We ran PET-OMat-S (machine-learned potential) on YSc3Al2N6 [C2] (remark: doubtful: the cell and its end members may not have kept one structure) and found that its energy of mixing from Sc2AlN3 and Y2AlN3 in the Immm structure is 23.36 meV/atom.